With DFT-PBEsol, we obtain for Ba2ZrTiN4 (space group I-4, no. 82) a ΘD (elastic) of 302.4 K.